Computed values

According to PET-OMAD-S+D3(BJ) (machine-learned potential), half-Heusler IrTiAs [F4̄3m, #216] (remark: without LO-TO splitting) has a highest Γ-point phonon frequency of 264 cm-1.
According to PBEsol, Ti₆Zr₃CN₂ [C2/m, #12] (+0.8% (001) biaxial strain) (remark: without LO-TO splitting) has a highest Γ-point phonon frequency of 669 cm-1.
At the HSE06 level, ordered Cd₀.₅Zn₀.₅SiAs₂ [I4̄, #82] (-1% (100) biaxial strain) (remark: without LO-TO splitting) shows a highest Γ-point phonon frequency of 406 cm-1.
According to rVV10, HfVS2Te2 [P-6m2] (remark: without LO-TO splitting) has a highest Γ-point phonon frequency of 356 cm-1.